Computed values

When Sc4N2S3 in #12 is calculated with the study of doping limits (r2SCAN, against HSE06's band edges), the n-type doping limit below the conduction band minimum is -0.51 eV, the p-type pinning energy relative to the VBM is 1.09 eV and the lesser of the p-type doping limit above E_V and the n-type doping limit below E_C is -0.51 eV. We ran DFT-HSE06 on LiBiGe3Te5 in #8 and found that its theoretical band-gap energy is 1.0 eV. When LuAl3C3 in P63/mmc (temperature: 300, doping: 20) is calculated with scattering in proportion to the density of states in r2SCAN with spin-orbit coupling, the n-type Seebeck coefficient S (n = 10²⁰ cm⁻³, T = 300 K, scattering rate ∝ DOS) is -74 μV K⁻¹ and the thermopower at p = 10²⁰ cm⁻³ and T = 300 K with a scattering rate proportional to the density of states is 37 μV K⁻¹. We ran DFT-r2SCAN on a neutral N vacancy in Ca3TlN in Pm-3m (N-rich) and found that its formation enthalpy is 1.6 eV. We ran DFT-r2SCAN on MgHf2N3 in #71 and found that its cell volume per atom is 11 Å3/atom. When the (01-12) surface of La3Pd4 in #148 is calculated with DFT-PBEsol, the specific surface energy is 1.1 J m-2. We ran r2SCAN+rVV10 on the (111) surface of ScGe2 in #63 and found that its specific surface energy is 1.2 J m-2. When the neutral point defect V_Te in Sc4SiTe3 in #13 is calculated with DFT-r2SCAN, the ΔM_tot per vacancy is 0.00 Bohr magnetons.